Calculated properties

1. pristine Ta(110), surface Ta atom (bonded to 10 Ta, and to W and 2 Cl of the adsorbate; level with the adsorbate-free surface's top heavy atom; one of 4 alike) beside the adsorbed product of the step WCl5 → WCl4* + Cl*, at a coverage of 0.81/nm²: RPBE ΔSCF on r²SCAN+rVV10 geometries (remark: its lab check passed, but had no case like this; the product may have lower forms) Ta 4f7/2 BE (vs. EF, one-point calibration to experiment) 22.07 eV, Ta 4f7/2 chemical shift referenced to the substrate's own Ta 4f7/2 line 0.51 eV